Crystal  Symmetry  System  Functional  Result
hexagonal intermetallic TiAuAl  P63/mmc  -1.5% biaxial strain in the (10-10) plane  PBEsol  atomic volume 16 Å³/atom
orthorhombic niobium palladium silicide Nb3Pd4Si4  Immm  -  r2SCAN  θ_D^el 394.3 K
Pt7Pb  Fm-3m  -  PBEsol  frequency of the lowest Γ-point optical mode (negative values denote imaginary frequencies) 71.32 cm-1
trigonal calcium manganese sulfide Ca2MnS3  P-3m1  on the lattice of Ca2MgS3  HSE06  electron band mass 0.41 m₀